Calculated properties

With HISS, we obtain for monoclinic HfMgNa₂Te₄ (P2/m) a computed direct gap E_g,dir of 1.190 eV and a hole effective mass (harmonic mean over directions) of 0.325 m_0.
Calculations on trigonal As₆Ga₅In (P3m1) with PBEsol+D3(BJ) (remark: doubtful: the gap is so narrow that the bands may be crossed or inverted) yield a computed direct gap E_g,dir of 0.063 eV.
Calculations on tetragonal AgHg₂InTe₄ (I4̄2m) with hybrid DFT (HSE06) yield a computed direct gap E_g,dir of 0.432 eV.
Calculations on tetragonal CSi₇ (I4̄2m) with sX-LDA yield a computed direct gap E_g,dir of 0.646 eV.